Computed values

We ran r²SCAN+U+rVV10 on V₂O₅ in P4₂/m and found that its net magnetic moment is 0.00 μB per atom.
We ran r²SCAN on the MAX-phase AlTi₂N (101̄0) surface and found that its surface energy is 1.87 J/m².
We ran r²SCAN on the (001) surface of Zr6Os4Hg3 in I4/mmm (slab: large) and found that its adsorption energy of H by r2SCAN is 0.49 eV.
We ran r²SCAN+rVV10 on CsNbWO5F2 in P1 and found that its formation energy is -2.83 eV per atom.
We ran r²SCAN+rVV10 on the HgNa₄Te₂ (101) surface in P4/mmm and found that its ionization potential is 3.75 eV.
When Fe₉Na₇O₁₈ in P1̄ is calculated with r²SCAN+U+rVV10, the net magnetic moment is 0.00 μB per atom.
When the (01-13) surface of PrPa2O6 in P-3m1 is calculated with r²SCAN, the surface energy is 1.14 J/m².
We ran G0W0 from r²SCAN on CoMg₃O₄ in Pm3̄m (start: r²SCAN) and found that its band gap by G0W0 from r2SCAN is 3.53 eV, its least direct gap within one spin by G0W0 from r2SCAN is 3.60 eV, its splitting of the conduction edge between the spins by G0W0 from r2SCAN is 0.00 eV and its splitting of the valence edge between the spins by G0W0 from r2SCAN is 0.00 eV.
When the NiCo (011) surface in Pmma is calculated with r²SCAN, the work function is 4.77 eV.
We ran r²SCAN on SnAl₂MnN₄ in I4̄ and found that its shear modulus is 88 GPa and its Young's modulus is 226 GPa.
When Cu₂AsPS₄ in Pmn2₁ is calculated with r²SCAN, the density is 3.37 g/cm³, the energy above competing phases is 139 meV/atom and the cohesive energy is 3.40 eV/atom.
We ran r²SCAN on Th₃CeO₈ in Pm3̄m and found that its density is 9.30 g/cm³, its energy above competing phases is 6 meV/atom and its cohesive energy is 7.78 eV/atom.
When Mo₃MgB₈ in C2/m is calculated with r²SCAN, the shear modulus is 193 GPa and the Young's modulus is 465 GPa.
When AgPSe in Pnma is calculated with r²SCAN, the calculated band gap is 0.00 eV.
We ran r²SCAN on Ba3PO2N2F in C2/c and found that its calculated band gap is 3.41 eV.
We ran r²SCAN on the Ga₄As₂O₉ (001) surface in Cccm and found that its surface energy is 0.89 J/m².
When Au₃Y in Pmmn is calculated with r²SCAN, the volume is 19.8 Å³ per atom.
We ran r²SCAN on Y₂S₃ in R3̄c and found that its hole self-trapping energy is 0.06 eV and its depth of the self-trapped hole's level is 0.48 eV.
When Ta₁₆Al₇CuO₄₈ in Cmmm is calculated with r²SCAN, the bulk modulus is 243 GPa.
When Mn₂Co₄Cu₃KO₁₂ in P321 is calculated with r²SCAN+U, the elongation of the equilibrium shape is 1.
When the chopinite Mg₃P₂O₈ (001) surface in P2₁/c is calculated with r²SCAN, the surface energy is 0.66 J/m².
We ran r²SCAN on the WPrN₃ (120) surface in Pnma and found that its surface energy is 1.17 J/m².
We ran r²SCAN on PbAuPd₂ in P4/mmm and found that its formation energy is -0.18 eV per atom.
When BiSbTe3 in P2/m is calculated with optB86b-vdW, the formation energy is -0.17 eV per atom.